Calculated properties

V4AuSiC2 (P-6m2) was studied in hybrid DFT (HSE06), where its density of states within about 0.4 eV of the Fermi energy equals 0.476 states/eV per atom.